DFT results

Calculations on Ag2PdCr2O6 (space group C2/m) with HSE06 yield a theoretical energy band gap of 2.28 eV.